{"formula": "aqueous cleavage of the Si-O bond of SiH2(SiH3)-OH (a cluster model of silicon) by acid hydrolysis with H3O⁺", "case": "3 added explicit waters, c(etchant) = 1 mol/L, along the associative path", "xc": "B3LYP-D4/C-PCM", "remark": "this method missed its lab check; probably too high, as the hydronium must stay beside the bond", "Gibbs free energy increase at 25 °C between the two points that define the ωB97M-V barrier [kJ/mol]": 49.7}
{"formula": "*CH₃C + *O → *CH₂C + *OH on Rh(100)", "xc": "optB88-vdW//rev-vdW-DF2", "remark": "not checked against measurements", "reaction energy E_rxn, non-interacting separate adsorbates [eV]": 0.13}
{"formula": "ordered Hf₀.₅Zr₀.₅O₂", "sg": "Pc, #7", "case": "Hf-site Ga next to Zr-site Al (Ga_Hf–Al_Zr), polar orthorhombic phase, Hf and Zr in alternate (001) planes, charge -1, spin 1/2, about C1 symmetry, nucleus: O with 2 Zr at 2.01 to 2.24 Å and 1 Hf at 2.13 Å, 2.63 Å from the atom with the most spin", "xc": "hybrid DFT (HSE06)", "remark": "this charge is never the stable one", "p-projected spin magnetization within the atom's PAW sphere [electrons]": 0.049}
{"formula": "bare Al(111)", "case": "ordered monolayer of the alkyne C10H18 (R-C≡CH → RCC* + ½ H2, R = octyl), 4.84 molecules per nm², 1 per cell", "xc": "rev-vdW-DF2", "remark": "this kind of calculation missed its lab check; such tilts were far too large", "chain tilt angle from the surface normal [°]": 36}
{"formula": "cubic yttrium(III) oxide", "case": "Y-site Hf next to Y-site Ge (Hf_Y–Ge_Y), charge -1, spin 1/2, on the Y site with 6 O at a mean 2.28 Å and the Y site with 6 O at a mean 2.28 Å, about C1 symmetry, nucleus: Hf with 6 O at 1.97 to 2.22 Å, part of the defect, 3.86 Å from the atom with the most spin", "xc": "hybrid DFT (HSE06)", "remark": "the isotropic part lacks core polarization", "¹⁷⁷Hf Fermi contact hyperfine interaction [MHz]": -0.79, "¹⁷⁷Hf anisotropic hyperfine parameter b (A∥ = a + 2b) [MHz]": 0.06}
{"formula": "the reaction Mo(N(CH3)2)4* → Mo(CH3NCH2)(N(CH3)2)3* + H* on Mo(321) precovered with 6.6 CO per nm²", "case": "1.67 nm² cell", "xc": "harmonic transition-state theory on RPBE//rev-vdW-DF2", "remark": "may be too fast, as any rise to the separated fragments isn't counted", "log10(reaction probability per collision from the gas) at 300 °C, site blocking by the layer ignored": -21.1}
{"formula": "vanadium disilicide", "sg": "P6₂22, #180", "case": "C40 structure, (0001)[1̄21̄0] shear, all other stress components relaxed", "xc": "DFT (r2SCAN)", "Cauchy shear stress τ under 1.4% shear deformation [GPa]": 2.05, "Cauchy shear stress τ under 3.5% shear deformation [GPa]": 5.10, "Cauchy shear stress τ under 7% shear deformation [GPa]": 10.1, "Cauchy shear stress τ under 10.5% shear deformation [GPa]": 14.9, "Cauchy shear stress τ under 14% shear deformation [GPa]": 19.3, "Cauchy shear stress τ under 17.5% shear deformation [GPa]": 22.7}
{"formula": "HF-induced splitting of Ge(SiH₃)(OH)₂-SiH₃ (SiGe model cluster) at its Ge–Si bond under aqueous conditions", "case": "6 added explicit waters, c(etchant) = 1 mol/L, along the associative path", "xc": "PBE0-D3(BJ)/SMD//B3LYP-D4", "remark": "this method missed its lab check; ωB97M-V's barriers for Ge and SiGe are far above those from measured etch rates", "Gibbs free energy barrier at 25 °C (largest rise from the reactants or any preceding minimum) [kJ/mol]": 140.0, "base-10 logarithm of the per-bond Eyring rate in s⁻¹ at 25 °C and an etchant concentration of 1 mol L⁻¹": -11.7}
{"formula": "tungsten thermal ALD on W(110), metal precursor WCl₆, co-reactant 1,3-C6H8 (1,3-cyclohexadiene)", "case": "doses: 10 Pa for 2 s then 100 Pa for 10 s, with 5 s purges, chd: 1,3-cyclohexadiene", "xc": "a mean-field microkinetic model on optB88-vdW//rev-vdW-DF2 (worse than guessing on published processes)", "remark": "this model missed its lab check; no growth of W; that may be false, as this functional puts deposition too far uphill", "net GPC (W, 400 °C) [atoms/nm²]": 0.00}
{"formula": "parallel-stacked bilayer WSi₂N₄ (AbBcBbA BcCaCcB)", "case": "under a normal load of 1 GPa, stacking sequence read from the bottom, uppercase = anion", "xc": "r²SCAN+rVV10", "remark": "not checked against measurements", "Γ-point valence band edge referenced to the upper vacuum level [eV]": -5.020, "contribution of layer 1 from the bottom to the valence band maximum [%]": 93, "contribution of layer 2 from the bottom to the valence band maximum [%]": 7, "K-point conduction-band minimum (CBM) measured from the upper-surface vacuum level [eV]": -2.951, "layer 1 contribution to the CBM (layers counted from the bottom) [%]": 0.00, "layer 2 contribution to the CBM (layers counted from the bottom) [%]": 100}
{"formula": "baddeleyite (zirconium oxide)", "case": "Zr-site Cd (Cd_Zr), total spin moment of 0 μB in the 0 charge state and 1 μB in the -1 charge state", "xc": "HISS", "remark": "a lower electronic state was found; one charge is never the lowest (negative U); one vibration describes it poorly; such values missed their lab check", "Huang–Rhys factor for lattice relaxation after the charge-state change -1 → 0, evaluated in charge state 0": 36, "energy of the effective phonon mode at charge 0, 1D configuration coordinate for the 0/-1 transition [meV]": 93, "energy of the effective phonon mode at charge -1, 1D configuration coordinate for the 0/-1 transition [meV]": 31}
{"formula": "amorphous mixed oxide of indium, gallium and zinc in the atomic proportions 3:1:1", "case": "O atom (bonded to 4 In; 3.72 Å from the defect) at an O vacancy holding one H (charge -1; as H on metal; the missing O was bonded to 2 In, 1 Ga and 1 Zn; nearest metals Zn at 2.0 Å, Ga at 2.1 Å, In at 2.3 Å, In at 2.5 Å and In at 3.2 Å)", "xc": "LAK on r²SCAN geometries", "remark": "such values missed their lab check; a learned potential made the glass; it may ionize in a larger cell; metals trap two of the electrons, and in HSE06 such forms are almost never as stable as charge +1", "¹⁷O quadrupole coupling constant (C_Q) [MHz]": 3.55}
{"formula": "amorphous mixed oxide of indium, gallium and zinc in the atomic proportions 1:1:2", "case": "O atom (of a hydroxyl; neighbours Zn at 1.90 Å (which has 4 O), Zn at 2.06 Å (4 O), In at 2.32 Å (6 O); H at 1.008 Å; 1.01 Å from the defect) at interstitial H (charge +1; as a hydroxyl; nearest metals Zn at 2.4 Å, Zn at 2.6 Å, Zn at 2.8 Å, Ga at 2.9 Å and In at 3.0 Å)", "xc": "r²SCAN with a full core hole", "remark": "such values missed their lab check; a learned potential made the glass; includes a lasting rearrangement of the glass", "defect-induced shift of the same atom's O K-edge onset [eV]": 2.20, "O K-edge XANES centroid shift (same atom, with defect minus without) [eV]": 1.04}
{"formula": "Si₄O₅N₂ on (001) silicon", "case": "O atom (bonded to 2 Si at 1.62 to 1.68 Å with an angle of 129°; 2.1 Å from the defect's centre; 5.3 Å into the amorphous Si4O5N2 from the other interface) at a Si dangling bond (backed by two N and one O) with added Cl (charge 0; 4.2 Å into the amorphous Si4O5N2 from the interface) in a stack", "xc": "PBEsol ΔSCF on HSE06 geometries", "remark": "atoms' shifts narrowly missed their lab check; one small model of the interface", "O 1s binding energy shift relative to the average inside the defect-free amorphous Si₄O₅N₂ [eV]": 0.46, "initial-state component of the O 1s binding-energy shift, referenced to the average peak position inside the pristine a-Si₄O₅N₂ [eV]": 0.62, "core-hole screening part of the oxygen 1s XPS peak shift from the mean position inside the defect-free amorphous Si₄O₅N₂ layer [eV]": -0.16}
{"formula": "hydrogenated a-SiCN containing 21 atom % H (Si₄₆N₃₂C₂₆H₂₈ supercell)", "case": "reaction Si-C + HCl → Si-Cl + H-C of one molecule with one Si-C bond, at one 1.96 Å bond picked for a low transition state and as typical, with the attacked Si bonded to 2 N and 2 C, and the leaving C to 1 H and 3 Si at angles of 106°, 114° and 120° to the bond", "xc": "r²SCAN+rVV10", "remark": "barely checked against measurements; the glass is a bond-switching model; this glass's gap and easiest reactions may be those of defects; probably about 0.2 eV too low, to judge by coupled cluster on molecules", "barrier height ΔE‡ relative to the infinitely separated molecule and glass [eV]": 0.44, "reaction barrier measured from the molecule's most stable state beside the bond [eV]": 1.01}
{"formula": "hydroxylated α-cristobalite SiO₂(101) (single silanols, 4.9 OH/nm²)", "case": "reaction O-GaCl2* + H2O → O-GaCl(OH)* + HCl (co-reactant's ligand exchange; following O-H* + GaCl3 → O-GaCl2* + HCl; the grafted Ga is bonded to one O and one OH of the surface), simulation cell of area 1.63 nm²", "xc": "transition-state theory on rev-vdW-DF2//r²SCAN+rVV10", "remark": "r2SCAN+rVV10 missed its lab check on barriers; a higher saddle may lie on the way", "log10 of the barrier-crossing rate in s⁻¹ per vacant site from the gas phase at 200 °C and 1 Torr": -3.2, "log10 of the barrier-crossing rate in s⁻¹ per vacant site from the gas phase at 300 °C and 1 Torr": -2.4, "log10 of the barrier-crossing rate in s⁻¹ per vacant site from the gas phase at 400 °C and 1 Torr": -1.8, "base-10 log of the elementary-step rate constant, in s⁻¹, from the adsorbed initial state at 100 °C": -5.0, "base-10 log of the elementary-step rate constant, in s⁻¹, from the adsorbed initial state at 200 °C": -1.3, "base-10 log of the elementary-step rate constant, in s⁻¹, from the adsorbed initial state at 300 °C": 1.1}
{"formula": "perovskite cell of 8 CaTiO₃ units with co-substitution of 2 Ca by Nd and 2 Ti by Al", "case": "one SQS, stress-free, space group Pm, pseudocubic axes a ≤ b ≤ c, single domain at 0 K and fixed strain", "xc": "DFT (LDA)", "remark": "the same calculation in r2SCAN+rVV10 missed its lab check; the perovskite cell's tilts and polarity may come from its cation order; functionals disagree over twofold along one direction; the cell is polar, so this may be a frozen ferroelectric's response; r2SCAN+rVV10 overestimates undoped CaTiO3's permittivity", "isotropic average of the static dielectric tensor": 77.6, "static dielectric tensor component ε_aa": 101, "static permittivity in the b direction": 52.4, "static permittivity parallel to the c axis": 79.2}
{"formula": "Ge(111) with one H on each top Ge atom", "case": "etch step (*Ge)3GeBr + HCl(g) → (*Ge)2GeBrCl + *GeH (HCl breaking the Ge-Ge back bond), cell area 1.25 nm²", "xc": "r²SCAN+rVV10", "germanium-chlorine distance in the transition-state geometry, for the bond that forms [Å]": 3.12, "germanium-hydrogen distance in the transition-state geometry, for the bond that forms [Å]": 1.77, "Cl-H separation at the saddle point (bond broken in the reaction) [Å]": 2.05, "Ge-Ge distance at the transition state, a bond that the reaction breaks [Å]": 2.96, "ω_imag at the TS, lower bound on its absolute value [cm-1]": 415}
{"formula": "indium in place of an tungsten atom in amorphous W₅₀Si₂₀N₃₀", "case": "mean value over the sites sampled", "xc": "DFT (r2SCAN)", "remark": "not checked against measurements; a learned potential made the glass; the glass settled further at some sites", "substitutional energy with respect to bulk indium and bulk tungsten [eV]": 1.97}
{"formula": "fluorinated monoclinic HfO₂(1̄11) surface (18.3 F/nm²)", "case": "C atom (bonded to H, O and 2 C) of intact adsorbed AlMe2(OiPr), surface coverage 0.76 nm⁻²", "xc": "HSE06 ΔSCF on r²SCAN+rVV10 geometries", "remark": "not checked against measurements; the surface is metastable, as it has a lower form; a bond of the surface opens", "C 1s XPS chemical shift vs. C bonded to H, O and 2 C in gaseous dimethylaluminium isopropoxide [eV]": 2.02}
{"formula": "In substituting for one N atom 0.8 Å below the N-terminated (101̄1) surface of TaN in the ε phase", "case": "In does not stay on-site when relaxed", "xc": "r²SCAN+rVV10 on rescaled rev-vdW-DF2 geometries", "remark": "the same calculation in rev-vdW-DF2 missed its lab check on pure metals; reference state: metastable, as a structure with a displaced host atom lies over 1 eV lower", "segregation energy ΔE_seg referenced to a like site 4.8 Å beneath the surface (negative values favour this site) [eV]": -9.62}
{"formula": "bare amorphous Al2O3", "case": "ligand transfer O* + MoF6 → O-MoF5* + F*, which hands F to a top Al atom (originally bonded to 3 O), 1.11 nm² cell", "xc": "transition-state theory on HSE06-D3(BJ)//r²SCAN+rVV10", "remark": "not checked against measurements; a higher saddle may lie on the way; a ligand has nearly transferred in the adsorbed state; one patch of a glass that a learned potential made", "log10 of the kinetic constant in s⁻¹ for the adsorbed molecule passing over the barrier at 150 °C": 11.8, "log10 of the kinetic constant in s⁻¹ for the adsorbed molecule passing over the barrier at 250 °C": 12.1}
{"formula": "gaseous GeH2", "case": "name: germylene", "xc": "binary-encounter-Bethe (BEB) theory on G0W0 levels//ωB97X-D3(BJ)", "remark": "not checked against measurements", "total electron-impact ionization cross section Q_ion(10 eV) [Å²]": 0.126, "total electron-impact ionization cross section Q_ion(12 eV) [Å²]": 0.666, "total electron-impact ionization cross section Q_ion(15 eV) [Å²]": 1.70, "total electron-impact ionization cross section Q_ion(20 eV) [Å²]": 3.03, "total electron-impact ionization cross section Q_ion(30 eV) [Å²]": 4.52, "total electron-impact ionization cross section Q_ion(50 eV) [Å²]": 5.17}
{"formula": "gaseous InCl3(AsH3)", "case": "name: (arsine)trichloroindium", "xc": "G0W0@ωB97X-D3(BJ)//ωB97X-D3(BJ)", "vertical ionization energy from occupied level 1 (counted from the HOMO, degenerate levels as one) [eV]": 11.2}